DFT results

Formula  Symmetry  Functional  Rigidity modulus [GPa]  E [GPa]
BeTa2  I4/mcm, tetragonal  r²SCAN  130  320